First-principles data

According to r²SCAN, the bismuth platinum oxide BiPt<sub>3</sub>O<sub>6</sub> (space group Cmmm) has a volume per atom of 13 Å3/atom.
According to r²SCAN, Hf4NbC5 (space group R-3m) has a shear elastic modulus of 204 GPa, an E-modulus of 484 GPa, a Poisson coefficient of 0.19, a mass density of 11.8 g cm⁻³, a hydrostatic bulk modulus of 259 GPa and a universal anisotropic index of 0.02.
According to r2SCAN+rVV10, Ag1 Cu1 Sb2 Se4 (space group C2) has a colour parameter L* of 74, a redness (a*) of -1, a colour coordinate b* of 1 and a chroma in the CIE L*a*b* colour space of 1.
At the r²SCAN level, intermetallic CaAg<sub>2</sub>Au<sub>2</sub> (space group I4/mmm) shows a shortest Au–Au bond length of 2.70 Å, a shortest Ag–Ag bond length of 2.82 Å and a minimum Ca–Au interatomic distance of 3.12 Å.